r2SCAN+rVV10 with HSE06 band edges gives the cubic KCl(100)/tetragonal SrAu2O4(112) heterojunction a valence band offset ΔE_v (positive if lower in the substrate) of -0.379 eV and a conduction band offset ΔE_c (positive if lower in the substrate) of 3.09 eV.

r2SCAN+rVV10 predicts that a Ni(111)/HfSiO4(100) stack (remark: this method failed a lab check: a work of adhesion's change between two substrates) has an ideal work of separation (W_sep) of 1.07 J m-2, a work of adhesion W_ad (at most 2γ_metal) of 1.07 J m-2 and a Young contact angle θ_Y of 125 deg.

r2SCAN+rVV10 with HSE06 band edges predicts that P63/mmc MoS2(0001) on R-3m Bi2GeTe4(0001) has a valence band offset ΔE_v (positive if lower in the substrate) of -0.562 eV and a conduction band offset ΔE_c (positive if lower in the substrate) of 0.541 eV.

r2SCAN+rVV10 with HSE06 band edges gives the trigonal GaPO4(10-12)/trigonal GeO2(10-11) heterojunction a valence band offset ΔE_v (positive if lower in the substrate) of 0.402 eV and a conduction band offset ΔE_c (positive if lower in the substrate) of 1.68 eV.

r2SCAN gives Ti4Mn3Fe5 (space group P-6m2, #187) a maximum local magnetic moment of 2.64 μ_B, a saturation magnetization of 0.76 T and a magnitude of the spin polarisation P at the Fermi energy of 0.00 %.

r2SCAN predicts that CdInSn2O6 (space group R3, #146) has an ε_misfit for the best simple lattice match to SrTiO3(111) without symmetry breaking of 0.4 %.

r2SCAN+rVV10 with HSE06 band edges gives the orthorhombic ScAlN2(010) [wurtzite (10-10)]/α-SeO2(100) heterojunction a valence band offset ΔE_v (positive if lower in the substrate) of 0.856 eV and a conduction band offset ΔE_c (positive if lower in the substrate) of 0.0481 eV.

r2SCAN+rVV10 predicts that orthorhombic ZnSb(001) with a D88 Ti5Si3(0001) overlayer has a minimum interfacial distance of 2.43 Å and an interfacial dipole energy of -1.50 eV.

r2SCAN+rVV10 gives Fm-3m YP(100) on Fm-3m PbS(100) (remark: this method failed a lab check: work of separation) a separation work of 1.42 J m-2.

r2SCAN+rVV10 with HSE06 band edges gives the tetragonal AgYTe2(001)/t-HfO2(001) heterojunction a valence band offset ΔE_v (positive if lower in the substrate) of 3.94 eV and a conduction band offset ΔE_c (positive if lower in the substrate) of -0.932 eV.

r2SCAN+rVV10 predicts that I41/a SrMoO4(001) on P-3m1 SrMg2As2(0001) has a separation work of 0.918 J m-2, a minimum interfacial distance of 1.98 Å and an interfacial dipole energy of -0.186 eV.

r2SCAN+rVV10 predicts that a Ni(001)/BaO-terminated BaZrO3(001) stack (remark: this method failed a lab check: a work of adhesion's change between two substrates) has an ideal work of separation (W_sep) of 1.14 J m-2, a work of adhesion W_ad (at most 2γ_metal) of 1.14 J m-2 and a Young contact angle θ_Y of 127 deg.

r2SCAN+rVV10 predicts that Fm-3m NaCl(100) on Fm-3m RbF(100), fit 2 has a separation work of 0.199 J m-2, a minimum interfacial distance of 2.24 Å and an interfacial dipole energy of 0.935 eV.

r2SCAN+rVV10 with HSE06 band edges gives the 2D heterostructure MoTeSe/WS2 a conduction band offset ΔE_c (positive if lower in the bottom layer) of -0.367 eV.

r2SCAN gives Hf4C3N (space group R-3m, #166) a modulus of rigidity (G) of 201 GPa and a tensile modulus of 476 GPa.

r2SCAN gives Y2Zr2Cu2O (space group I4/mmm) a modulus of rigidity (G) of 50 GPa and a tensile modulus of 130 GPa.

r2SCAN predicts that GeSi7N16 (space group R-3, #148) has a formation enthalpy of -0.52 eV per atom.

r2SCAN+rVV10 with HSE06 band edges predicts that Fm-3m NaCl(110) on Fm-3m CdO(100) has a valence band offset ΔE_v (positive if lower in the substrate) of -2.00 eV and a conduction band offset ΔE_c (positive if lower in the substrate) of 3.81 eV.

r2SCAN, harmonic gives Ca4Bi2O9 (space group P-3c1, #165) a minimum optical phonon frequency at q = 0 (r2SCAN, imaginary given as negative) of 65 cm⁻¹, a r2SCAN wavenumber of the highest optical mode at Γ excluding the non-analytical term of 604 cm⁻¹, a lowest cell-doubling phonon frequency (r2SCAN, negative if imaginary) of 33 cm⁻¹, a most negative vibrational frequency with the r2SCAN meta-GGA (0 if all frequencies are real) of 0 cm⁻¹, a r²SCAN maximum phonon frequency ω_max of 611 cm⁻¹ and a mean phonon wavenumber at the r²SCAN level of 313 cm⁻¹.

r2SCAN+rVV10 predicts that P4/mmm MnGa(001) on Pnma CaTiO3(010) (remark: this method failed a lab check: work of separation) has a separation work of 2.34 J m-2.

r2SCAN+rVV10 predicts that InSe(0001) (P63/mmc) with a rhombohedral NaN3(01-12) overlayer has a separation work of 0.232 J m-2, a minimum interfacial distance of 3.18 Å and an interfacial dipole energy of 0.00645 eV.

HSE06+SOC predicts that the interface of In0.625Ga0.375As0.8125P0.1875 with Al0.6875In0.3125As, coherently strained to (001)-oriented InP has a conduction band offset ΔE_c (positive if lower in the first layer) of 0.769 eV, a valence band offset ΔE_v (positive if lower in the second layer) of 0.215 eV, a computed band gap of the first layer of 0.725 eV and a computed band gap of the second layer of 1.71 eV.

r2SCAN+rVV10 with HSE06 band edges predicts that β-MoTe2(001)/hexagonal AlN(0001)A (remark: this method failed a lab check: a barrier's change between two metals on one substrate) has an electron injection barrier of 2.15 eV and a hole injection barrier of 3.49 eV.

r2SCAN+rVV10 gives Fm-3m SrF2(111) on I-42d SiO2(001) a minimum interfacial distance of 1.62 Å and an interfacial dipole energy of -3.47 eV.

r2SCAN+rVV10 predicts that P6/mmm YGa2(10-11) on Pm-3m KTaO3(110), fit 2 (remark: this method failed a lab check: work of separation) has a separation work of 1.31 J m-2.

r2SCAN+rVV10 gives hexagonal AlN(10-10) with a cubic VH2(111) overlayer (remark: this method failed a lab check: work of separation) a separation work of 2.25 J m-2.

r2SCAN predicts that niobium phosphide (space group P-6m2, #187) has a net magnetic moment μ of 0.00 Bohr magnetons per atom.

r2SCAN+rVV10 predicts that trigonal MgI2(0001) with a hexagonal Co(0001) overlayer has a minimum interfacial distance of 2.80 Å and an interfacial dipole energy of 1.79 eV.

r2SCAN+rVV10 predicts that orthorhombic GdScO3(100) with an orthorhombic perovskite NaMgF3(001) overlayer has a separation work of 2.24 J m-2, a minimum interfacial distance of 1.97 Å and an interfacial dipole energy of -0.563 eV.

r2SCAN+rVV10 gives 6H SiC(10-10) with a face-centered cubic Pt(100) overlayer (remark: this method failed a lab check: work of separation) a separation work of 4.40 J m-2.

r2SCAN+rVV10 gives cubic TaC(100) with an α-W(100) overlayer a separation work of 6.51 J m-2, a minimum interfacial distance of 2.08 Å and a ΔΦ (film relative to the substrate) of 0.588 eV.

r2SCAN+rVV10 predicts that monolayer phosphorene on ZrN(100) has a rigid work of separation of 1.45 J m-2, an interface distance d of 2.90 Å, a contact work function of 2.21 eV and a vacuum level shift on adding the 2D layer of 2.01 eV.